{"compound": "uncovered (111) face of rhodium", "system": "surface Rh atom (bonded to 9 Rh, and to O of the adsorbate; 0.1 Å above the adsorbate-free surface's top heavy atom; one of 2 alike) beside intact adsorbed acetylacetone (enol), 1.01 nm⁻² coverage", "method": "r²SCAN ΔSCF on r²SCAN+rVV10 geometries", "remark": "its lab check passed, but had no case like this", "binding energy of the Rh 3d5/2 photoemission line (zero at the Fermi level, calibrated using one measured line) [eV]": 306.87, "ΔBE(Rh 3d5/2) vs. the substrate peak [eV]": -0.35, "Rh 3d5/2 BE shift from the substrate line (initial-state part only) [eV]": -0.39, "Rh 3d5/2 XPS shift due to final-state effects, measured from the substrate's own peak [eV]": 0.04}